{"compound": "orthorhombic SbSe", "space_group": "Cmce", "method": "HSE", "theoretical least direct gap [eV]": 0.64}
{"compound": "BaMn2As2", "space_group": "I4/mmm", "method": "Boltzmann equation in r2SCAN", "mean width of the phonons, as a share of their frequency, in r2SCAN at 300 K [%]": 1.2}
{"compound": "monoclinic B2C16Ca(001) slab", "space_group": "C2/m", "method": "r²SCAN", "ionization potential [eV]": 2.16}
{"compound": "orthorhombic Ba3NiO4", "space_group": "Pmmm", "method": "r2SCAN+U", "density [g/cm³]": 6.27, "energy above competing phases [meV/atom]": 35}
{"compound": "hexagonal ordered Hf0.75Ti0.25", "space_group": "P63/mmc", "method": "r²SCAN", "root-mean-square Fermi velocity [10⁵ m/s]": 4.04, "plasma frequency along a [eV]": 3.77, "plasma frequency along b [eV]": 3.77, "plasma frequency along c [eV]": 3.68}
{"compound": "AlSiS", "space_group": "R-3m", "method": "r2SCAN+D4", "volume [Å³ per atom]": 21.4}
{"compound": "tetragonal Mn2O6Pt", "space_group": "P42/mnm", "method": "r2SCAN+U", "theoretical band gap [eV]": 0.53}
{"compound": "rhombohedral BCsSe2", "space_group": "R-3c", "method": "HSE", "net magnetic moment [μB per atom]": 0.00}